- P21/c La2SiO5(100) on Im-3m Ta(100): r²SCAN+rVV10 (remark: carriers leaked into the film; this method missed its lab check) out-of-plane static ε_r of the film 13.6
- platinum(111)/β-NaFeO2-structured magnesium silicon nitride (010) interface: r²SCAN+rVV10 interface distance d_int 2.00 Å
- P4/nmm WO3(001) on Pm-3m LaAlO3(100): r²SCAN+rVV10 W_sep 1.38 J/m2, minimum interfacial distance 1.83 Å, potential step due to the interface dipole 1.75 eV
- iron(110)/A-type sesquioxide-structured lanthanum oxide (0001) interface: r²SCAN+rVV10 with HSE06 band edges Φ_Bn 1.27 eV